Computed values

| Formula | Symmetry | System | Functional | Remark | Result | experiment |
|---|---|---|---|---|---|---|
| Ca-Hg compound Ca₃Hg₂ | - | thin (100)-oriented layer, roughly 8 Å in thickness, outermost Hg sites occupied by Tl | PBE+D4 | - | density of states within about 0.2 eV of the Fermi level 1.018 states/eV per atom | - |
| V₃B₂ (vanadium boride) | P4/mbm, #127 | (1 0 0) surface plane, 8.6 Å thick film | DFT (r2SCAN) | - | density of states within about 0.2 eV of the Fermi level 0.633 states/eV per atom | - |
| Ni-Al compound Ni₃Al₄ | C2/m, #12 | (0 0 1) surface plane, 12.4 Å thick film | DFT (PBEsol) | - | density of states within about 0.2 eV of the Fermi level 0.529 states/eV per atom | - |
| MoReS₄ (molybdenum rhenium sulfide) | C2/m, #12 | free-standing 2D crystal, 2 ML | PBE+D3(BJ) | - | density of states within about 0.2 eV of the Fermi level 0.463 states/eV per atom | - |
| Co-Fe compound CoFe | Cmmm, #65 | (1 0 0) surface plane, 8.3 Å thick film | DFT (PBEsol) | - | density of states within about 0.2 eV of the Fermi level 1.030 states/eV per atom; spin polarisation near the Fermi level -70.15 %; largest spin moment on one atom 2.900 μB | - |
| CoCuAl | F-43m | (110) surface, 3.9 Å film | DFT (PBE) | - | density of states within about 0.2 eV of the Fermi level 0.970 states/eV per atom; spin polarisation near the Fermi level -53.80 %; largest spin moment on one atom 0.878 μB | - |
| LaI | P63/mmc | (11-20) surface, 4.0 Å film | DFT (PBE) | doubtful: the cell's symmetry or starting geometry may have kept it from a lower structure | density of states within about 0.2 eV of the Fermi level 2.356 states/eV per atom | - |
| Hf-Zr compound Hf₃Zr | P6̄m2, #187 | (112̄0) surface plane, 9.6 Å thick film | DFT (PBE) | doubtful | density of states within about 0.2 eV of the Fermi level 0.778 states/eV per atom | - |
| PtNiSi2 | Pmc21 | - | DFT (PBEsol) | - | density of states within about 0.2 eV of the Fermi level 0.236 states/eV per atom | - |
| SnGe | - | (100) film, about 11 Å thick | DFT (PBEsol) | doubtful | density of states within about 0.2 eV of the Fermi level 0.370 states/eV per atom | - |
| hcp copper(101̄1) slab | P6₃/mmc, #194 | 5.9 Å thick film | DFT (PBE) | - | density of states within about 0.2 eV of the Fermi level 0.357 states/eV per atom | - |
| theta-TaN | P-6m2 | (11-20) surface, 13.3 Å film | DFT (PBE) | - | density of states within about 0.2 eV of the Fermi level 0.383 states/eV per atom | - |
| epsilon-titanium hydride(1 0 1) slab | I4/mmm, #139 | 5.1 Å thick film | DFT (r2SCAN) | - | density of states within about 0.2 eV of the Fermi level 0.601 states/eV per atom | - |
| GeSb | Fm-3m | - | DFT (PBE) | - | density of states within about 0.2 eV of the Fermi level 0.486 states/eV per atom; mean Fermi velocity 14.54 10⁵ m/s | - |
| Cu4Al3 | C2/m | (100) surface, 4.2 Å film | PW91 | - | density of states within about 0.2 eV of the Fermi level 0.389 states/eV per atom | - |
| Pd-Ni compound PdNi | - | thin (100)-oriented layer, ≈13-Å-thick layer, film plane {111} in the underlying cubic frame | DFT (PBEsol) | - | density of states within about 0.2 eV of the Fermi level 1.620 states/eV per atom; spin polarisation near the Fermi level -77.78 %; largest spin moment on one atom 0.853 μB | - |
| PdTeSe | P3m1 | (11-20) surface, 9.8 Å film | DFT (PBE) | - | density of states within about 0.2 eV of the Fermi level 0.302 states/eV per atom | - |
| AgInSe₂ (silver indium selenide) | P4/nmm, #129 | - | DFT (r2SCAN) | - | density of states within about 0.2 eV of the Fermi level 0.269 states/eV per atom | - |
| omega-titanium(0001) slab | - | 6.5 Å thick film | DFT (PBE) | - | density of states within about 0.2 eV of the Fermi level 1.297 states/eV per atom | - |
| RuO₂ (ruthenium dioxide) | P4₂/mnm, #136 | - | DFT (r2SCAN) | - | density of states within about 0.2 eV of the Fermi level 0.512 states/eV per atom | - |
| delafossite PtCoO₂(112̄0) slab | - | 5.6 Å thick film | DFT (PBE) | - | density of states within about 0.2 eV of the Fermi level 0.582 states/eV per atom | - |
| Sc-Au-In compound ScAu₂In | - | thin (110)-oriented layer, roughly 7 Å in thickness, outermost Au sites occupied by Ag | DFT-LDA | doubtful | density of states within about 0.2 eV of the Fermi level 0.679 states/eV per atom | - |
| LiZn | - | (111) film, about 11 Å thick, with Cd for the outermost Li | DFT (PBE) | - | density of states within about 0.2 eV of the Fermi level 0.375 states/eV per atom | - |
| CoP (cobalt monophosphide) | Pnma, #62 | - | DFT-LDA | - | density of states within about 0.2 eV of the Fermi level 0.545 states/eV per atom | - |
| fct CoPt(1 1 0) slab | - | 9.4 Å thick film | DFT (PBEsol) | - | density of states within about 0.2 eV of the Fermi level 1.374 states/eV per atom; spin polarisation near the Fermi level -69.30 %; largest spin moment on one atom 1.978 μB | - |
| CsCl-type MnRh | - | - | DFT (PBEsol) | - | density of states within about 0.2 eV of the Fermi level 0.787 states/eV per atom; spin polarisation near the Fermi level 76.80 %; largest spin moment on one atom 3.319 μB | MnRh (tetragonal CuAu (L1_0) type, P4/mmm): ordered moment = 2.3 μB (for Mn, 77 K, neutron diffraction) |
| CaNiZnP2 | I-4m2 | (100) surface, 5.8 Å film | DFT (PBE) | - | density of states within about 0.2 eV of the Fermi level 0.453 states/eV per atom | - |
| TaNb₃N₄ (tantalum niobium nitride) | Imm2, #44 | (1 0 0) surface plane, 5.9 Å thick film | DFT-LDA | - | density of states within about 0.2 eV of the Fermi level 0.632 states/eV per atom | - |
| W-Mo compound WMo₂ | Fmmm, #69 | - | DFT (PBE) | - | density of states within about 0.2 eV of the Fermi level 0.566 states/eV per atom; mean Fermi velocity 7.401 10⁵ m/s | - |
| bct indium | - | - | r2SCAN+D3(BJ) | - | density of states within about 0.2 eV of the Fermi level 0.424 states/eV per atom; mean Fermi velocity 15.76 10⁵ m/s | - |
| WMo | Cmme | - | PBE+rVV10L | - | density of states within about 0.2 eV of the Fermi level 0.543 states/eV per atom; mean Fermi velocity 7.415 10⁵ m/s | - |
| Fe-Ni compound Fe₂Ni₃ | Immm, #71 | (0 0 1) surface plane, 19.0 Å thick film | DFT-LDA | - | density of states within about 0.2 eV of the Fermi level 0.969 states/eV per atom; spin polarisation near the Fermi level -65.88 %; largest spin moment on one atom 2.678 μB | - |